First-principles data

[rev-vdW-DF2] Ru(CO)4 adsorbed on Ru/Si-terminated CsCl-type RuSi(110) precovered with 4.1 CO per nm², in-plane cell area 0.97 nm² (remark: it may split as it lands): closest Ru(ads)–Si(surf) contact = 2.46 Å, shortest Ru-Ru bond length at the adsorbate/surface interface = 2.89 Å, closest C(ads)–Ru(surf) contact = 2.09 Å, longest Ru-C bond length in the adsorbate = 2.14 Å, longest C-O bond length in the adsorbate = 1.17 Å